Calculated properties

Within PBE, rocksalt sodium bromide (Fm-3m, No. 225) is found to have a directionally averaged hole effective mass (harmonic mean) of 0.992 m₀.

Ba3Ti2SnO9 (Cmmm, No. 65) (biaxially strained by -2% in the (001) plane) was studied in r²SCAN (remark: doubtful), where its directionally averaged hole effective mass (harmonic mean) equals 1.216 m₀.

NbVO5 (Cm) was studied in LAK, where its directionally averaged hole effective mass (harmonic mean) equals 2.066 m₀.

rutile-type vanadium difluoride (biaxially strained by +1% in the (001) plane) was studied in WC, where its directionally averaged hole effective mass (harmonic mean) equals 3.067 m₀, its largest single-site spin moment (m_max) equals 2.222 μ_B, its elastic strain energy equals 1.005 meV/atom and its mean in-plane stress (negative in compression) equals 1.386 GPa.

ordered Mg0.5Zn0.5O (P3m1, No. 156) was studied in r²SCAN (remark: doubtful), where its directionally averaged hole effective mass (harmonic mean) equals 0.853 m₀.

AsTaF8 (Cmmm, No. 65) (at p = 0.5 GPa) was studied in optB88-vdW (remark: doubtful), where its directionally averaged hole effective mass (harmonic mean) equals 2.734 m₀.

In2Ga2AlN5 (Imm2) (-1% biaxial strain in the (001) plane) was studied in PBEsol, where its directionally averaged hole effective mass (harmonic mean) equals 0.273 m₀, its elastic strain energy equals 1.725 meV/atom and its mean in-plane stress (negative in compression) equals -2.132 GPa.

Within r²SCAN, ordered Cd0.5Zn0.5S0.5Se0.5 (Pmm2, No. 25) (+3.6% uniaxial deformation along [010], cell otherwise fixed) is found to have a directionally averaged hole effective mass (harmonic mean) of 0.324 m₀.

MgZn5O6 (P3m1, No. 156) (biaxially strained by +1.6% in the (10-10) plane) was studied in vdW-DF (remark: doubtful: the differences between the cells may be largely numerical noise or rounding), where its directionally averaged hole effective mass (harmonic mean) equals 0.726 m₀.

Within PBE, BaZrPb2O7 (Imma) is found to have a directionally averaged hole effective mass (harmonic mean) of 0.997 m₀.

Within WC+SOC, a nanosheet of YTeI (same cell size and shape as BiTeI) is found to have a directionally averaged hole effective mass (harmonic mean) of 0.440 m₀.

A nanosheet of ordered W0.5Mo0.5Se2 (uniaxial ε = +2.25% along the shortest lattice translation) was studied in PBEsol, where its directionally averaged hole effective mass (harmonic mean) equals 0.515 m₀, its elastic strain energy equals 5.302 meV/atom and its 2D uniaxial stress σ (positive in tension) equals 2.401 N/m.

wurtzite magnesium telluride (P6_3mc, No. 186) (+1% equibiaxial strain in (0001), other strain components zero) was studied in r²SCAN, where its directionally averaged hole effective mass (harmonic mean) equals 0.510 m₀, its elastic strain energy equals 1.755 meV/atom and its mean in-plane stress (negative in compression) equals 0.848 GPa.

TiSi2O6 (C2, No. 5) was studied in PBE (remark: doubtful), where its directionally averaged hole effective mass (harmonic mean) equals 2.661 m₀.

cubic caesium lead fluoride (Pm-3m, No. 221) (+1.5% strain applied along the [001] axis) was studied in LDA, where its directionally averaged hole effective mass (harmonic mean) equals 0.329 m₀.

Within r2SCAN+rVV10, ordered W0.5Mo0.5SeTe (P-6m2, No. 187) (biaxially strained by -2.4% in the (0001) plane) is found to have a directionally averaged hole effective mass (harmonic mean) of 0.596 m₀.

Within PBE+U, YBi2O4Cl (P4/mmm, No. 123) (remark: doubtful) is found to have a directionally averaged hole effective mass (harmonic mean) of 1.034 m₀.

InGaS3 (Cm, No. 8) (biaxially strained by +0.75% in the (010) plane) was studied in LDA, where its directionally averaged hole effective mass (harmonic mean) equals 0.922 m₀, its elastic strain energy equals 0.856 meV/atom and its mean in-plane stress (negative in compression) equals 0.998 GPa.

Within GLLB-SC, trigonal lithium metaniobate (remark: doubtful) is found to have a directionally averaged hole effective mass (harmonic mean) of 2.389 m₀.

A nanosheet of PbSe (lead monoselenide) (+1% equibiaxial in-plane strain) was studied in LDA, where its directionally averaged hole effective mass (harmonic mean) equals 0.108 m₀, its elastic strain energy equals 2.525 meV/atom and its mean normal membrane stress (tension positive) equals 0.859 N/m.

Within PBE+D3, CaMgGe (F-43m, No. 216) is found to have a directionally averaged hole effective mass (harmonic mean) of 1.013 m₀, a Voigt–Reuss–Hill shear modulus of 28.07 GPa, a Young's modulus (Voigt–Reuss–Hill average) of 68.17 GPa, an elastic stiffness c11 of 91.62 GPa and an elastic stiffness c12 of 13.80 GPa.

CdBe3F8 (C2/m, No. 12) was studied in LDA, where its directionally averaged hole effective mass (harmonic mean) equals 2.949 m₀.

Within PBE, tetragonal LaOF (P4/nmm) (remark: doubtful) is found to have a directionally averaged hole effective mass (harmonic mean) of 2.417 m₀.

LiYPCl (R3m, No. 160) (biaxially strained by +1.5% in the (0001) plane) was studied in AM05, where its directionally averaged hole effective mass (harmonic mean) equals 1.907 m₀.

trigonal elemental selenium (P3_221, No. 154) (-2.25% uniaxial deformation along [11-20], cell otherwise fixed) was studied in PBE+D3(BJ), where its directionally averaged hole effective mass (harmonic mean) equals 0.217 m₀, its elastic strain energy equals 1.695 meV/atom and its uniaxial stress σ (positive in tension) equals -0.955 GPa. When unstrained Se (trigonal, P3121) is measured, the hole mass is 1.4 m_e (density-of-states).

Within PBEsol, SnMg3Hf4O12 (Im-3, No. 204) (remark: doubtful) is found to have a directionally averaged hole effective mass (harmonic mean) of 9.335 m₀.

Hg6Si2O7 (C2/m) (+1% uniaxial strain along [010], other dimensions held) was studied in PBE, where its directionally averaged hole effective mass (harmonic mean) equals 0.689 m₀.

LaYAl2Se6 (R32, No. 155) was studied in PBEsol, where its directionally averaged hole effective mass (harmonic mean) equals 0.288 m₀.

Within PBE+D3(BJ), ordered AlSe0.5S0.5 (P2_1/m, No. 11) is found to have a directionally averaged hole effective mass (harmonic mean) of 0.486 m₀, a Voigt–Reuss–Hill shear modulus of 14.07 GPa, a Young's modulus (Voigt–Reuss–Hill average) of 34.79 GPa and a ν_VRH of 0.236.

Within r²SCAN, ordered SrHf0.5Ti0.5O3 (Amm2, No. 38) (remark: doubtful) is found to have a directionally averaged hole effective mass (harmonic mean) of 1.348 m₀.

KScHf2O6 (Pmm2, No. 25) (same cell size and shape as KScTi2O6) was studied in LAK (remark: doubtful), where its directionally averaged hole effective mass (harmonic mean) equals 2.187 m₀.

Tl3TaSe4 (I-43m) was studied in r2SCAN+rVV10, where its directionally averaged hole effective mass (harmonic mean) equals 0.759 m₀.